Calculated properties

Task: estimate the PBEsol result for a pseudomorphically strained Nb thin film on an adsorbate-free MgO(100) substrate (remark: the same calculation in r2SCAN+rVV10 missed its lab check on wetting; the program warned about an electronic state).
Answer: energy released per atom on forming the first monolayer from free gas-phase atoms (positive if exothermic) 5.56 eV

Q: What does rev-vdW-DF2 give for pseudomorphic V on Re(0001) (remark: the same calculation in r2SCAN+rVV10 missed its lab check on wetting; the program warned about an electronic state)?
A: The energy released per atom on forming the first monolayer from free gas-phase atoms (positive if exothermic) is 5.50 eV.

Task: estimate the RPBE result for Pd lattice-matched in-plane to an Ir(110) substrate (remark: the same calculation in r2SCAN+rVV10 missed its lab check on wetting).
Answer: energy released per atom on forming the first monolayer from free gas-phase atoms (positive if exothermic) 3.71 eV and burial energy per atom of the first monolayer, below the substrate's top layer 1.09 eV

Q: What does rev-vdW-DF2 give for a pseudomorphically strained Pt thin film on an adsorbate-free ZrN(100) substrate (remark: the same calculation in r2SCAN+rVV10 missed its lab check on wetting; the program warned about an electronic state; includes a change of the substrate itself)?
A: The energy released per atom on forming the first monolayer from free gas-phase atoms (positive if exothermic) is 5.15 eV.

Task: estimate the PBEsol result for pseudomorphic Nb on Os(0001) (remark: the same calculation in r2SCAN+rVV10 missed its lab check on wetting; the program warned about an electronic state).
Answer: energy released per atom on forming the first monolayer from free gas-phase atoms (positive if exothermic) 7.82 eV

Task: estimate the r²SCAN+rVV10 result for Co lattice-matched in-plane to an Zn(0001) substrate (remark: this method missed its lab check on wetting).
Answer: energy released per atom on forming the first monolayer from free gas-phase atoms (positive if exothermic) 4.00 eV and burial energy per atom of the first monolayer, below the substrate's top layer -0.66 eV

Q: What does PBEsol give for Pt lattice-matched in-plane to an Rh(110) substrate (remark: the same calculation in r2SCAN+rVV10 missed its lab check on wetting; the program warned about an electronic state)?
A: The energy released per atom on forming the first monolayer from free gas-phase atoms (positive if exothermic) is 6.74 eV.

Q: What does r²SCAN+rVV10 give for Co lattice-matched in-plane to an Ag(111) substrate (remark: this method missed its lab check on wetting)?
A: The energy released per atom on forming the first monolayer from free gas-phase atoms (positive if exothermic) is 3.68 eV and the burial energy per atom of the first monolayer, below the substrate's top layer is -0.35 eV.

Q: What does rev-vdW-DF2 give for Pt lattice-matched in-plane to an Ta(110) substrate (remark: the same calculation in r2SCAN+rVV10 missed its lab check on wetting; the program warned about an electronic state)?
A: The energy released per atom on forming the first monolayer from free gas-phase atoms (positive if exothermic) is 7.15 eV.

Q: What does rev-vdW-DF2 give for Ni lattice-matched in-plane to an Rh(111) substrate (remark: the same calculation in r2SCAN+rVV10 missed its lab check on wetting; the program warned about an electronic state)?
A: The energy released per atom on forming the first monolayer from free gas-phase atoms (positive if exothermic) is 4.76 eV.

Q: What does r²SCAN+rVV10 give for pseudomorphic Pd on Mo(110) (remark: this method missed its lab check on wetting)?
A: The energy released per atom on forming the first monolayer from free gas-phase atoms (positive if exothermic) is 5.19 eV and the burial energy per atom of the first monolayer, below the substrate's top layer is 1.07 eV.

Task: estimate the PBEsol result for Pt lattice-matched in-plane to an Pd(110) substrate (remark: the same calculation in r2SCAN+rVV10 missed its lab check on wetting; the program warned about an electronic state).
Answer: energy released per atom on forming the first monolayer from free gas-phase atoms (positive if exothermic) 6.21 eV

Q: What does r²SCAN+rVV10 give for Co lattice-matched in-plane to an Rh(110) substrate (remark: this method missed its lab check on wetting; the slab's magnetism may be an artefact)?
A: The energy released per atom on forming the first monolayer from free gas-phase atoms (positive if exothermic) is 5.05 eV and the burial energy per atom of the first monolayer, below the substrate's top layer is 0.19 eV.

Task: estimate the PBEsol result for Nb lattice-matched in-plane to an Pt(110) substrate (remark: the same calculation in r2SCAN+rVV10 missed its lab check on wetting; the program warned about an electronic state).
Answer: energy released per atom on forming the first monolayer from free gas-phase atoms (positive if exothermic) 8.60 eV

Task: estimate the r²SCAN+rVV10 in VASP result for pseudomorphic Al on bare MgO(100) (remark: this method missed its lab check on wetting).
Answer: energy released per atom on forming the first monolayer from free gas-phase atoms (positive if exothermic) 2.81 eV

Task: estimate the PBEsol result for Pb lattice-matched in-plane to an Mg(0001) substrate (remark: the same calculation in r2SCAN+rVV10 missed its lab check on wetting; the program warned about an electronic state).
Answer: energy released per atom on forming the first monolayer from free gas-phase atoms (positive if exothermic) 3.41 eV

Task: estimate the r²SCAN+rVV10 result for Pd lattice-matched in-plane to an Cu(111) substrate (remark: this method missed its lab check on wetting).
Answer: energy released per atom on forming the first monolayer from free gas-phase atoms (positive if exothermic) 4.44 eV and burial energy per atom of the first monolayer, below the substrate's top layer 0.13 eV

Q: What does PBEsol give for a pseudomorphically strained V thin film on an adsorbate-free ZrN(100) substrate (remark: the same calculation in r2SCAN+rVV10 missed its lab check on wetting; the program warned about an electronic state)?
A: The energy released per atom on forming the first monolayer from free gas-phase atoms (positive if exothermic) is 4.58 eV.

Task: estimate the PBEsol result for V lattice-matched in-plane to an Pt(110) substrate (remark: the same calculation in r2SCAN+rVV10 missed its lab check on wetting; the program warned about an electronic state).
Answer: energy released per atom on forming the first monolayer from free gas-phase atoms (positive if exothermic) 6.83 eV

Task: estimate the PBEsol result for pseudomorphic Nb on clean cubic TaN(100) (remark: the same calculation in r2SCAN+rVV10 missed its lab check on wetting; the program warned about an electronic state; depends on the slab's thickness, as the crystal is unstable; a soft, vacancy-free slab, unlike the real crystal; the slab's layers can slide, which moves energies by 0.2 eV).
Answer: energy released per atom on forming the first monolayer from free gas-phase atoms (positive if exothermic) 7.28 eV

Q: What does PBEsol give for pseudomorphic Nb on Ag(100) (remark: the same calculation in r2SCAN+rVV10 missed its lab check on wetting; the program warned about an electronic state)?
A: The energy released per atom on forming the first monolayer from free gas-phase atoms (positive if exothermic) is 6.38 eV.

Q: What does PBEsol give for Pt lattice-matched in-plane to an Zn(0001) substrate (remark: the same calculation in r2SCAN+rVV10 missed its lab check on wetting; the program warned about an electronic state)?
A: The energy released per atom on forming the first monolayer from free gas-phase atoms (positive if exothermic) is 6.38 eV.

Q: What does r²SCAN+rVV10 in VASP give for Ru lattice-matched in-plane to an Ti(0001) substrate (remark: this method missed its lab check on wetting; the slab's magnetism may be an artefact; includes a change of the substrate itself)?
A: The energy released per atom on forming the first monolayer from free gas-phase atoms (positive if exothermic) is 7.03 eV and the burial energy per atom of the first monolayer, below the substrate's top layer is -0.22 eV.

Q: What does RPBE give for Pd lattice-matched in-plane to an Re(0001) substrate (remark: the same calculation in r2SCAN+rVV10 missed its lab check on wetting)?
A: The energy released per atom on forming the first monolayer from free gas-phase atoms (positive if exothermic) is 3.70 eV and the burial energy per atom of the first monolayer, below the substrate's top layer is 1.12 eV.

Q: What does PBEsol give for pseudomorphic Pb on bare TaC(100) (remark: the same calculation in r2SCAN+rVV10 missed its lab check on wetting; the program warned about an electronic state)?
A: The energy released per atom on forming the first monolayer from free gas-phase atoms (positive if exothermic) is 3.33 eV.

Q: What does PBEsol give for a pseudomorphic Pt film on monolayer WSe$_{2}$ (remark: the same calculation in r2SCAN+rVV10 missed its lab check on wetting; the program warned about an electronic state)?
A: The energy released per atom on forming the first monolayer from free gas-phase atoms (positive if exothermic) is 3.88 eV.